Computed values

formula; system; functional; remark; smallest-magnitude principal value of the ¹¹⁹Sn hyperfine tensor [MHz]; principal ¹¹⁹Sn hyperfine coupling constant of intermediate magnitude [MHz]; largest-magnitude ¹¹⁹Sn A-tensor principal component [MHz]
rutile stannic oxide; vacancy–Nb complex (V(Sn)–Nb(Sn)), charge -2, spin 1/2, about C1 symmetry, nucleus: Sn with 6 O at 2.04 to 2.08 Å, 3.98 Å from the atom with the most spin; HSE06 hybrid DFT; the isotropic part lacks core polarization; 20.0; 20.8; 21.2